First-principles data

formula & symmetry & method & volume [Å^3/atom] \\
\hline
BSe & P-3m1 & DFT (LDA) & 16.3 \\